| compound | case | theory | Cl-Y separation at the saddle point (bond formed in the reaction) [Å] | Al-F separation at the saddle point (bond formed in the reaction) [Å] | aluminum-chlorine distance in the transition-state geometry, for the bond that breaks [Å] | r‡(F-Y), shorter of two cleaved bonds [Å] | F–Y distance at the saddle point, longer of two bonds broken by the reaction [Å] | lower bound on ν‡, the imaginary frequency at the saddle point [cm-1] |
|---|---|---|---|---|---|---|---|---|
| (010) surface of YF3 | ligand transfer F* + AlCl(CH3)2 → Cl* + AlF(CH3)2, which hands Cl to a top Y atom (originally bonded to 8 F), 1.66 nm² cell | r2SCAN+rVV10 | 2.94 | 1.71 | 3.00 | 2.22 | 4.53 | 118 |